Calculated properties

Calculations on the B-vacancy pair (B$_{\mathrm{Ga}}$–V$_{\mathrm{Ga}}$) in gallium mononitride (charge 0, spin 3/2, about C1 symmetry, nucleus: N with 1 B at 1.60 Å and 2 Ga at 1.99 to 2.00 Å, with the most spin) with DD-PBE0 on HSE06 geometries yield an isotropic hyperfine parameter A$_{iso}$ of ¹⁴N of 10.8 MHz, a dipolar hyperfine coupling T of ¹⁴N (A∥ = A$_{iso}$ + 2T) of 12.7 MHz, a C$_Q$(¹⁴N) of 3.52 MHz and a net spin within the atom's Voronoi cell of 0.810 electrons.
Calculations on O at an interstitial site in amorphous In-Ga-Zn oxide (In:Ga:Zn = 5:1:3 at. ratio) (at a site where it rests at charge 0 as a peroxide ion, with O bonded to Zn at 2.02 Å, Zn at 2.10 Å, In at 2.23 Å, and O bonded to Zn at 2.00 Å, In at 2.31 Å, Fermi level at the conduction band minimum, against ½O2) with DD-PBE0 (remark: a learned potential made the glass; not checked against measurements, and a related check on crystals missed; a single hole may be bound too weakly; one site in one model) yield an E$_f$ (q = -1) of -0.32 eV.
With r²SCAN molecular dynamics, we obtain for the recoil ejection of GeH2 from the surface of (2×1)-reconstructed Si$_{0.5}$Ge$_{0.5}$(100) surface with one H bonded to each dimer atom and 2.4 HCl per nm² added afterward (outward momentum normal to the surface imparted to the entire GeH$_2$ moiety, attached via 2 Ge–Ge bonds with its Ge lying 3.11 Å beneath the topmost atom, 1.22 nm² simulation cell, 0 K) (remark: not checked against measurements) an estimated outward kinetic energy E$_k$ retained by GeH$_2$ after ejection by a recoil of 5.174 eV of 0.30 eV and an estimated outward kinetic energy E$_k$ retained by GeH$_2$ after ejection by a recoil of 6.251 eV of 1.46 eV.
Calculations on Ti(C$_2$H$_5$)(CH$_3$)Cl$_2$* + H* → Ti(CH$_3$)Cl$_2$* + C$_2$H$_6$* on Al-terminated Al$_3$Ti(110) with RPBE//rev-vdW-DF2 (remark: this method puts whole depositions too far uphill) yield an energy of reaction with all species adsorbed separately of -0.82 eV.
Calculations on a Ga substitutional on Al in Al$_7$BN$_8$ in #8 (ordered alloy, Wyckoff 4b, NN: 4 N, d$_{avg}$ = 1.90 Å, growth limit of lowest defect formation energy, Δμ(Ga) = 0 eV, Δμ(Al) = -1.96 eV vs. elements) with r²SCAN with HSE06 band edges (remark: the host itself is unstable; the chemical potentials are unsure; the defect may not keep this charge in a larger cell; an unsure finite-size correction; not checked against measurements) yield a ΔE$_f$(q = +3) with the Fermi energy at the VBM of -1.30 eV.
Calculations on Lu-Nb co-doped m-ZrO$_2$ (P21/c), 6.25 cat% Lu and 6.25 cat% Nb (cell and ions relaxed to zero stress, single Zr$_{28}$Lu$_2$Nb$_2$O$_{64}$ SQS cell) with LDA (remark: not checked against measurements) yield a shortest cell edge in the pseudocubic setting of 5.082 Å, an intermediate pseudo-cubic cell parameter of 5.181 Å and a long-axis lattice parameter of the pseudocubic cell of 5.236 Å.
With rev-vdW-DF2, we obtain for a Si$_2$H$_6$ surface species on NiSi(010) with Ni and Si in the outermost layer (axis lengths b < a < c) a minimum adsorbate–surface Si–Ni distance of 2.31 Å, a minimum adsorbate–surface H–Ni distance of 1.60 Å, a d$_{max}$(Si-H) within the adsorbate of 1.72 Å and a Si–Si bond length in the adsorbate of 2.36 Å.
With GGA-PBEsol, we obtain for TiO$_2$ (rutile) ((100) film at -1% biaxial strain, space group Pnnm) (remark: not checked against measurements; its symmetry isn't settled) an E(strained) − E(stress-free) of 6.0 meV per formula unit and an average biaxial stress (+ tensile, − compressive) of -3.1 GPa.
With rev-vdW-DF2, we obtain for substitutional Cu at the Ta site 0.8 Å below the Si-terminated TaSi$_2$(10-12) surface (remark: this method missed its lab check on pure metals) an energy to replace one tantalum atom with copper using the elemental solids as reservoirs of 1.62 eV and an energy of the impurity at this site relative to the same kind of site 4.2 Å deep (negative means more stable here) of -1.70 eV.
With harmonic transition-state theory on RPBE//rev-vdW-DF2, we obtain for the reaction CH3CH2CH3* → CH3CH2CH2* + H* on Al/Ni-terminated NiAl(110) (remark: the reactant is unbound in this method, so this means little) a log10 of the forward rate constant in s⁻¹ at 200 °C of -4.5, a log10 of the forward rate constant in s⁻¹ at 300 °C of -1.6 and a log10 of the forward rate constant in s⁻¹ at 400 °C of 0.4.
With scalar-relativistic PBE0, we obtain for a free pair of neutral neon atoms (lowest-energy electronic solution found, head-on encounter, energy as E$_{CM}$) (remark: the same calculation in r2SCAN missed its lab check on noble gases' repulsion below 80 eV) a r$_{min}$ at 1 eV of 1.785 Å, a r$_{min}$ at 3 eV of 1.549 Å, a r$_{min}$ at 10 eV of 1.288 Å, a r$_{min}$ at 30 eV of 1.043 Å, a r$_{min}$ at 100 eV of 0.688 Å and a r$_{min}$ at 300 eV of 0.4821 Å.
Calculations on the electron-induced loss of a singly charged hydrogen cation from gas-phase RuH$_2$(PF$_3$)$_3$ leaving neutral RuH(PF$_3$)$_3$ and 2 free electrons with ωB97M-V//ωB97X-D3(BJ) (remark: not checked against measurements) yield an E$_{th}$ (thermochemical, 0 K) of 16.57 eV.
Calculations on the reaction SiH3CH3(g) → SiH3* + CH3* (dissociative adsorption; SiH3 goes to the Si rest atom and CH3 to the Si adatom) at an adatom and the nearest rest atom (bare Si and bare Si) on clean Si(111)-2×2 with adatoms (1.54 nm² supercell) with HSE06-D3(BJ)//r²SCAN+rVV10 (remark: not checked against measurements) yield an E$_{ads}$ before reaction (negative = bound) of -0.46 eV and a reaction energy ΔE (separated reactants → product) of -2.26 eV.
Calculations on the reaction of [Co(H$_2$O)$_6$]²⁺ with C$_5$H$_7$O$_2$⁻ in water to give [Co(C$_5$H$_7$O$_2$)(H$_2$O)$_4$]⁺ and 2 H$_2$O (ligand, in any protonation state: acetylacetonate) with LC-ωPBE-D3(BJ)/SMD//B3LYP-D4 with no outer waters (remark: the same calculation in ωB97M-V/SMD missed its lab check; the method's mean absolute error on like measurements is 8.8 log units) yield a log10 of the complex formation constant at 25 °C of 15.1.
Calculations on the aqueous cleavage of the Si-Cl bond of Si(OSiH3)3-Cl (a cluster model of SiO2 with leftover Cl) by water (helped by HF) (3 extra explicit H2O, [etchant] = 1 M, associative pathway) with ωB97M-V/C-PCM//B3LYP-D4 (remark: this method missed its lab check; in ωB97M-V/SMD it lies below a neighboring minimum, so is no barrier from that side) yield a Gibbs free energy ΔG at 25 °C of the second transition state, in which the Si–Cl bond breaks and H is transferred, referenced to infinitely separated reactants of 52.8 kJ mol⁻¹.
With r²SCAN-D4//PBE0-D3(BJ), we obtain for the gas-phase reaction cyclo[CH(SiH3)CHCHCHCH] → cyclo[C(SiH2)CHCHCHCH] + H2 (remark: not checked against measurements) an enthalpy change for the reaction at 298 K of 178.0 kJ mol⁻¹.
Calculations on the reaction Ir(acac)* → Ir(CH3C(O)CC(CH3)O)* + H* on Ir(211) (acac: acetylacetonate) with harmonic transition-state theory on RPBE//rev-vdW-DF2 yield a log10 of the forward rate constant in s⁻¹ at 200 °C of 8.6, a log10 of the forward rate constant in s⁻¹ at 300 °C of 9.5, a log10 of the forward rate constant in s⁻¹ at 400 °C of 10.1 and a log10 of the site-normalized backward rate constant in s⁻¹ at unit coverages, 300 °C of 8.0.
Calculations on a shorted FeCAP made of (001)-oriented Pca21 HfO$_2$ and Re(0001) electrodes (8 cation planes thick, hcp Re strained to fit the film, abrupt single-domain model, polarization counted from cubic fluorite, planes counted from the interface that the polarization points away from) with r²SCAN+rVV10 (remark: not checked against measurements; the electrode is strained by up to 5.3%) yield an out-of-plane polar shift between the cation and anion sublattices at cation layer 2 of 0.33 Å, an out-of-plane polar shift between the cation and anion sublattices at cation layer 3 of 0.33 Å, an out-of-plane polar shift between the cation and anion sublattices at cation layer 4 of 0.34 Å, an out-of-plane polar shift between the cation and anion sublattices at cation layer 5 of 0.34 Å, an out-of-plane polar shift between the cation and anion sublattices at cation layer 6 of 0.35 Å and an out-of-plane polar shift between the cation and anion sublattices at cation layer 7 of 0.35 Å.
Calculations on O$_{\mathrm{i}}$ diffusion in titanium monosilicide in #62 (fastest direction: [010]) with RPBE + harmonic transition-state theory on rescaled r²SCAN geometries and vibrations (remark: not checked against measurements; most of the impurity would be trapped at vacancies, so a measured diffusivity would be lower) yield a log10 of the diffusion coefficient in m²/s at 100 °C of -15.0, a log10 of the diffusion coefficient in m²/s at 400 °C of -11.3, a log10 of the diffusion coefficient in m²/s at 800 °C of -9.6, a diffusion E$_a$ (local Arrhenius slope, 400 °C) of 0.61 eV and a log₁₀ of the diffusivity prefactor in m²/s at 400 °C of -6.8.
Calculations on an O atom (neighbours Zn at 1.89 Å (which has 4 O), Ga at 1.93 Å (3 O), Zn at 2.10 Å (4 O), Zn at 2.11 Å (5 O); 3.66 Å from the defect) at an O vacancy holding one H (charge 0; as H on metal; the missing O was bonded to 2 Ga and 1 Zn; nearest metals Ga at 1.8 Å, Zn at 2.0 Å, Ga at 2.4 Å, Zn at 2.5 Å and Zn at 3.1 Å) in amorphous indium gallium zinc oxide with an atomic ratio of In:Ga:Zn = 1:3:6 with r²SCAN (remark: not checked against measurements; a learned potential made the glass; it may ionize in a larger cell; this form is never the stable one in HSE06) yield a ¹⁷O a$_{iso}$ of -54.1 MHz, a ¹⁷O hyperfine coupling A$_{xx}$ (smallest-magnitude principal value) of -41.8 MHz, an intermediate-magnitude ¹⁷O A-tensor principal component of -41.9 MHz and a ¹⁷O hyperfine principal value (largest in magnitude) of -78.5 MHz.
Calculations on a Cr substitutional on Ga in indium gallium zinc oxide in #10 (Ga and Zn ordered in rows, charge +1, spin 1, about Cs symmetry, nucleus: Zn with 4 O at 1.96 to 2.01 Å, 3.23 Å from the atom with the most spin, mean of 2 alike) with r²SCAN on HSE06 geometries yield a ⁶⁷Zn quadrupolar coupling constant C$_Q$ of -7.25 MHz and a net spin within the atom's Voronoi cell of 0.003 electrons.
Calculations on one H2O molecule in FSG (SiOF) with 7 at.% F (modeled as Si$_{36}$F$_8$O$_{68}$) (lowest-energy interstitial site of one cell, centre 3.23 Å from the nearest pristine host atom, shortest contact with the host H···F 2.33 Å) with r²SCAN on r²SCAN+rVV10 geometries (remark: not checked against measurements; the glass is a bond-switching model) yield a solution energy (relative to the free gas, negative if bound) of -0.40 eV.
Calculations on CH$_3$CH(CH$_3$)NC(CH$_3$)N* dissociation to CH$_3$CH(CH$_2$)NC(CH$_3$)N* + H* on the CoAl(110) surface exposing both Al and Co with harmonic transition-state theory on RPBE//rev-vdW-DF2 yield a log10 of the forward rate constant in s⁻¹ at 200 °C of 4.0, a log10 of the forward rate constant in s⁻¹ at 300 °C of 5.4, a log10 of the forward rate constant in s⁻¹ at 400 °C of 6.3 and a log10 of the site-normalized backward rate constant in s⁻¹ at unit coverages, 300 °C of 6.4.
With HSE, we obtain for substitutional Mn on the W site in freestanding 2H-WSe$_2$ monolayer (remark: such values missed their lab check) a (+/0) thermodynamic transition level above the valence band edge of 0.42 eV, a (+/0) thermodynamic transition level below the conduction band edge of 1.65 eV, a charge-state transition energy E(+1/0) on the absolute vacuum scale of -5.05 eV, a (0/-) thermodynamic transition level above the valence band edge of 1.37 eV, a (0/-) thermodynamic transition level below the conduction band edge of 0.71 eV and a charge-state transition energy E(0/-1) on the absolute vacuum scale of -4.11 eV.